DFT results

polar orthorhombic (Pca21) ZrO2 with Sc on 3.12% of the cation sites and H on 1.56% of the anion sites, stress-free, one quasi-random Zr31ScO63H cell, uniform polarization reversal with the polar and spacer layers swapping roles | r2SCAN+rVV10 (remark: not checked against measurements; the band's highest image may be no saddle; another path to the same state is lower) | switching barrier 114.1 meV per formula unit
wurtzite AlN with Zn on 8.33% of the cation sites and Zr on 8.33% of the cation sites, (0001) film at +2% biaxial strain, one quasi-random Al40Zn4Zr4N48 cell, lowest unconstrained path found for polarization reversal in 48 formula units | PBEsol (remark: not checked against measurements) | switching barrier 70.5 meV per formula unit